First-principles data

* lone Mo adatom on the Si-alloyed Cu(111) surface, with Si in 25% of top-layer sites: DFT (PBEsol) (remark: the same calculation in r2SCAN+rVV10 missed its lab check on metal adatoms; functionals disagree on its spin; the added element's arrangement is assumed) adsorption energy from the free atom (negative if bound) -3.196 eV